Simulation summary

We ran r²SCAN+D3(BJ) on SrZn (Cmcm, no. 63) (in the unit cell of SrAl) and found that its density of states N(E) averaged over approximately EF ± 0.2 eV is 0.906 states/eV per atom and its Fermi-surface average of vF is 4.008 10⁵ m/s. We ran PBEsol on TaRhRu2 (I-4m2, no. 119) (in the unit cell of TaRhCu2) and found that its density of states N(E) averaged over approximately EF ± 0.2 eV is 0.805 states/eV per atom, its Fermi-surface average of vF is 4.681 10⁵ m/s, its orientationally averaged unscreened plasma frequency is 6.339 eV, its Drude plasma frequency for light polarized in the basal plane is 6.332 eV, its c-axis Drude plasma frequency is 6.355 eV and its ρ0λ averaged over transport directions is 6.478 10⁻¹⁶ Ω m². When SrCa2Ga4 (Immm, no. 71) (biaxially strained by +3.6% in the (001) plane) is calculated with PBEsol+D3, the density of states N(E) averaged over approximately EF ± 0.2 eV is 0.595 states/eV per atom, the strain energy is 14.01 meV per atom and the mean in-plane stress σ∥ (positive = tensile) is 2.423 GPa. When NbPd2Cu (P4/mmm) is calculated with LDA, the density of states N(E) averaged over approximately EF ± 0.2 eV is 1.882 states/eV per atom and the Fermi-surface average of vF is 1.957 10⁵ m/s.